First-principles data

compound, space group, case, functional, remark, result
"phosphosilicate glass (P/Si molar ratio 0.125, simulated as Si₃₂P₄O₇₄)", -, "reaction P=O + H2 → P(H)-OH of one molecule with one P=O bond, at one 1.45 Å bond picked as typical, with the attacked P bonded to O at 1.45, O at 1.55, O at 1.58 and O at 1.58 Å, and the double bond's O to 1 P", transition-state theory on r2SCAN+rVV10, not checked against measurements; the glass is a bond-switching model; no tunnelling or back reaction, "log10 of the prefactor in s⁻¹ (including the zero-point term, 25 °C) 10.9; log10 of the rate constant in s⁻¹ (once the molecule is beside the bond, 400 °C) -6.6; log10 of the rate per bond in s⁻¹ (in equilibrium with the gas at 1 bar, 400 °C) -10.2; log10 of the prefactor in s⁻¹ (including the zero-point term, 400 °C) 10.7; log10 of the rate constant in s⁻¹ (once the molecule is beside the bond, 900 °C) 0.6; log10 of the rate per bond in s⁻¹ (in equilibrium with the gas at 1 bar, 900 °C) -3.1"
otherwise bare GaN(101̄0), -, "reaction GeH4(g) + NH2* → NH(GeH3)* + H2(g) (exchange with a surface group; the two bonds swap partners) at a surface Ga atom, a neighbouring N bears H, 1.32 nm² cell", r2SCAN+rVV10, not checked against measurements, "adsorption energy before reaction (negative if bound) -0.53 eV; reaction energy (from the separated reactants to the separated products) -0.26 eV; reaction energy (from the separated reactants to the adsorbed products, before desorption) -0.43 eV; desorption energy of the gaseous product 0.17 eV"
Cu, "Fm3̄m, cubic", "random distribution of S on the Cu sublattice, 12.0 per 100 lattice sites", PBEsol, -, "root-mean-square displacement of the atoms from their lattice sites 0.17 Å; largest principal strain against the perfect crystal at equal volume (in any cell, uncertain by up to 2 points) 0.9 %"
V_In–2H complex near the interface of a-HfO₂ on a-In₂O₃, -, 3.0 Å into the amorphous In2O3 from interface 1, HISS, one site in one model; one charge is only metastable; the glass itself may hold the carrier; includes a wider rearrangement of the stack; the same calculation in HSE06 missed its lab check, transition level above valence band of amorphous In2O3 (+1/0) 3.42 eV
wurtzite-type Zn₀.₆₇Mg₀.₃₃O containing In at 4.17% of cation sites and charge-balancing cation vacancies at 2.08% of cation sites, -, "stress-free, one quasi-random Zn29Mg16In2O48 cell, uniform polarization reversal through the layered hexagonal structure", r2SCAN, not checked against measurements, "switching barrier 35.9 meV per formula unit; energy of the reversed state relative to the start, with the dopants left in place -0.1 meV per formula unit; spontaneous polarization (half the charge switched along c) 75.5 μC/cm²"
underdense amorphous InGaZnO₄ of density 5.24 g/cm³, -, "Ga atom (neighbours O at 1.84, 1.85 and 1.85 Å; H at 1.67 Å; nearest metal Zn at 2.86 Å; 1.67 Å from the defect) at an O vacancy holding one H (charge 0; as H on metal; the missing O was bonded to 2 Ga and 1 Zn; nearest metals Ga at 2.1 Å, Ga at 2.5 Å, Zn at 2.7 Å, Ga at 3.4 Å and In at 3.4 Å)", HSE06 on r2SCAN geometries, not checked against measurements; a learned potential made the glass; this method's Ga and In couplings were 30 to 70% too small in two measured radicals; the isotropic part lacks core polarization; this form is never the stable one in HSE06, isotropic ⁶⁹Ga hyperfine coupling 312 MHz; principal ⁶⁹Ga hyperfine value (smallest in size) 296 MHz; principal ⁶⁹Ga hyperfine value (middle in size) 297 MHz; principal ⁶⁹Ga hyperfine value (largest in size) 343 MHz
wurtzite Al₀.₆₇Sc₀.₃₃N(0001) film sandwiched between two Al(111) electrodes under short-circuit boundary conditions, -, "8 cation planes thick, ordered alloy with zigzag chains of the rarer cation, fcc Al strained to fit the film, abrupt single-domain model, polarized from bottom to top, with one N vacancy in the layer of cation plane 6 from the bottom, one per 55 Å², neutral cell, planes counted from the interface that the polarization points away from", r2SCAN+rVV10, not checked against measurements; an electrode reconstructed, defect-induced band shift relative to the Fermi level in cation plane 7 -0.43 eV; defect-induced band shift relative to the Fermi level in cation plane 8 -0.12 eV
In vacancy near the interface of HfO₂ on In-terminated InAs(001), -, "0.2 Å into the InAs from interface 2, the lower cation-terminated (001) face of InAs against HfO2, at a site bonded to 2 As + 3 O", HISS, one site in one model; one charge is only metastable; includes a wider rearrangement of the stack; the carrier is trapped on other atoms nearby; the defect moves or rebonds away from this site; not converged with the cell's size; the same calculation in HSE06 missed its lab check, transition level above valence band of InAs (+1/0) 1.54 eV; transition level above valence band of InAs (0/-1) -0.06 eV
bixbyite In2O3, Ia-3, "N on O's site next to interstitial H, net spin 1 μB at charge +1 and 0 μB at charge 0, in a metastable form at charge 0", HISS, one charge is never the lowest (negative U); such values missed their lab check, vertical emission energy if radiative (electron capture at charge +1) 0.07 eV; vertical photoionization energy (electron release from charge 0) 2.56 eV
BP, "F4̄3m, cubic", "indium on the boron sublattice at the P-core 30° Shockley partial dislocation, Burgers vector 1/6⟨112⟩, line along ⟨110⟩, glide plane (111), core structure: glide set, with its core atoms paired along the line, one defect per 12.8 Å of line", HSE06 on r2SCAN geometries, not checked against measurements, "most stable charge state (at the core, Fermi level at mid-gap) 0.00 e; most stable charge state (in the bulk, Fermi level at mid-gap) 0.00 e; transition level above the bulk valence band (0/-2, at the core) 1.64 eV"
unfunctionalized RuAl(110), -, "ordered monolayer of the thiol C7H8S (R-SH → RS* + ½ H2, R = benzyl), 3.19 molecules per nm², 2 per cell", r2SCAN+rVV10 on rev-vdW-DF2 geometries, not checked against measurements; r2SCAN+rVV10's magnetism here may be an artefact, work function of the uncoated surface 4.82 eV
"Ir(111), with a quarter layer of O in fcc hollows (2×2)", -, "band of the bend of CH bonded to two C and Ir (mixed with the C-C stretch of CH bonded to two C and Ir; the 3rd highest in wavenumber of 6 such; 2 modes per cell) at the reacting site after the step RuCp2 → Ru(C5H5)* + C5H5*, 1.0 nm² cell", r2SCAN+rVV10, not checked against measurements; the product may have lower forms, "infrared intensity (per cell, field normal to the surface) 0.0 km/mol"
reaction NiCp(NO)* → Ni(cyclo[CCHCHCHCH])(NO)* + H* on Ni-terminated δ-Ni2Si(100) (axes b < a < c) precovered with 3.8 Cl per nm², -, 1.05 nm² cell, harmonic transition-state theory on rev-vdW-DF2, "this method missed its lab check on clean surfaces' barriers; the layer rearranges into a higher form than its reference, and a lower one may exist; no saddle was found on the path; may be too fast, as any rise to the separated fragments isn't counted", "log10 of the reaction probability per collision from the gas (300 °C, if the layer doesn't block it) 0.0"
α-Al₂O₃(0001) covered by 5.1 terminal OH and 5.1 bridging OH groups per nm², -, "etch step *Al + *OH + HCl(g) → *Al-Cl + H2O(g) (HCl turning OH into H2O), 1.37 nm² cell", HSE06-D3(BJ)//r2SCAN+rVV10, not checked against measurements; a barrierless path may exist; a higher saddle may lie on the way; the saddle covers only a later part of the step; the saddle covers only part of the step, reverse barrier (from the adsorbed products) 0.43 eV
Na segregant at the coincidence interface between Cu(111) and β-Si₃N₄(0001), -, "one solute atom per 0.50 nm², matched at 9:1 surface cells, rotated by 0°, Si3N4 strained by -0.3% and -0.3%", r2SCAN, "not checked against measurements; an idealized interface, with no sites tried inside the Si3N4", segregation energy from a substitutional site in bulk Cu (negative if bound) (most stable site) -1.37 eV
AuAl2, Fm-3m, "free-standing 1.49 nm thick (110) film, 7 atomic layers, 300 K, current along [1-10]", PBEsol on rescaled r2SCAN geometries, not checked against measurements, ballistic conductance per width (Fermi level shifted by -0.2 eV) 13.4 G₀/nm; ballistic conductance per width (Fermi level shifted by -0.1 eV) 13.3 G₀/nm; ballistic conductance per width (Fermi level shifted by +0.1 eV) 12.9 G₀/nm; ballistic conductance per width (Fermi level shifted by +0.2 eV) 12.0 G₀/nm
lone iron adatom on monolayer WS₂, -, -, r2SCAN+rVV10, this method missed its lab check on metal adatoms, adsorption energy from the free atom (negative if bound) -1.646 eV
gaseous YCl2(OSiMe3), -, name: dichloro(trimethylsiloxo)yttrium, binary-encounter-Bethe (BEB) theory on G0W0 levels//ωB97X-D3(BJ), not checked against measurements, total electron-impact ionization cross section at 100 eV 24.7 Å²; total electron-impact ionization cross section at 200 eV 19.3 Å²; total electron-impact ionization cross section at 500 eV 11.2 Å²; total electron-impact ionization cross section at 1000 eV 6.72 Å²
AlN, -, "silicon substituting for aluminum adjacent to titanium substituting for aluminum, charge -1, spin 3/2, about C1 symmetry, nucleus: Al with 4 N at 1.82 to 1.91 Å, 3.32 Å from the atom with the most spin", DD-PBE0 on HSE06 geometries, -, quadrupole coupling eQVzz/h of ²⁷Al -6.23 MHz; net spin on the atom (in its Voronoi cell) 0.013 electrons
diamond (C), -, "beryllium-vacancy complex, charge +1, spin 1/2, about Cs symmetry, nucleus: C with 3 C at 1.51 to 1.53 Å and 1 Be at 1.95 Å, 2.67 Å from the atom with the most spin, mean of 2 alike", PBEsol on HSE06 geometries, may not be the lowest state of this charge, isotropic ¹³C hyperfine coupling a 12.4 MHz; axial ¹³C hyperfine coupling b (A∥ = a + 2b) 4.25 MHz; net spin on the atom (in its Voronoi cell) 0.037 electrons
bare Mo(110) substrate, -, "ordered monolayer of the thiol C7H8S (R-SH → RS* + ½ H2, R = benzyl)", rev-vdW-DF2, this kind of calculation missed its lab check, "packing density with the lowest energy per molecule (out of 3.58, 4.09 and 4.77) 3.58 molecules/nm²"
amorphous In-Zn mixed oxide with a molar In-to-Zn ratio of 1:2, -, "O atom (bonded to 1 In and 3 Zn; 2.64 Å from the defect) at an O vacancy with two H 4.1 and 4.2 Å away (charge 0; as two H on metals; the missing O was bonded to 4 In; the metals nearest to the vacant site are In at 2.3 Å, In at 2.6 Å, In at 2.6 Å, In at 2.8 Å and Zn at 3.0 Å)", r2SCAN, not checked against measurements; a learned potential made the glass; with the core hole its sign may differ, initial-state O 1s binding-energy shift (relative to its element's mean in the defect-free film) 0.03 eV; initial-state O 1s binding-energy shift (relative to the same atom without the defect) -0.24 eV
perovskite-phase SrZrO₃ with 2 bismuth substituted for strontium and 1 strontium vacancy for every 8 formula units, -, "lowest arrangement found, stress-free, space group Pm, pseudocubic axes a ≤ b ≤ c", r2SCAN+rVV10, not checked against measurements, lattice constant a 4.086 Å; lattice constant b 4.088 Å; lattice constant c 4.112 Å; volume per formula unit 68.68 Å³; mean bond angle at the anions that join octahedra 154.4 degrees; largest deviation of a cell angle from 90° 0.2 degrees
amorphous Ga-Zn mixed oxide with a molar Ga-to-Zn ratio of 2:1, -, "O atom (bonded to 2 Ga and 1 Zn; 3.00 Å from the defect) at an O vacancy (charge 0; the missing O was bonded to 2 Ga and 1 Zn; nearest metals Ga at 1.7 Å, Zn at 1.7 Å, Ga at 2.4 Å, Ga at 3.2 Å and Ga at 3.5 Å)", r2SCAN, such values missed their lab check; a learned potential made the glass, quadrupole coupling C_Q of ¹⁷O 4.22 MHz; field-gradient asymmetry η 0.68